Simulation summary

r2SCAN gives an O atom (bonded to 1 In, 1 Ga and 1 Zn at 1.81 to 2.12 Å) in non-crystalline In–Ga–Zn oxide with [In]:[Ga]:[Zn] = 1:4:1 (defect-free quenched configuration #6) (remark: such values missed their lab check; a learned potential made the glass) a C_Q(¹⁷O) of 5.39 MHz and an asymmetry ηQ of the quadrupole coupling tensor of 0.40.
r2SCAN predicts that an O atom (bonded to 2 In and 1 Ga at 1.84 to 2.28 Å) in amorphous indium-gallium oxide (1:2 In:Ga) (defect-free quenched configuration #6) (remark: such values missed their lab check; a learned potential made the glass) has a C_Q(¹⁷O) of 4.92 MHz and an asymmetry ηQ of the quadrupole coupling tensor of 0.41.
r²SCAN+rVV10//rev-vdW-DF2 predicts that the reaction SiClF₂* → SiF₂* + Cl* on Si-terminated ZrSi₂(021) (axes c < a < b) (remark: not checked against measurements) has a surface reaction energy ΔE, each adsorbate in its own cell of -0.62 eV.
HISS gives the vacancy-Si pair (V_C–Si_C) in 4H-silicon carbide (space group P6₃mc, No. 186) (kk configuration on C sites, total magnetic moment 1 μ_B for q = -1 and 0 μ_B for q = -2) (remark: the same atoms are lower as another defect; it has rearranged away from the named sites; one vibration describes it poorly; such values missed their lab check) a mean number of phonons emitted (Huang–Rhys factor) on relaxing in charge state -1 from the charge -2 geometry of 13, an effective phonon energy ħΩ in charge state -1, along the -1/-2 configuration coordinate of 41 meV, a mean number of phonons emitted (Huang–Rhys factor) on relaxing in charge state -2 from the charge -1 geometry of 28 and an effective phonon energy ħΩ in charge state -2, along the -1/-2 configuration coordinate of 33 meV.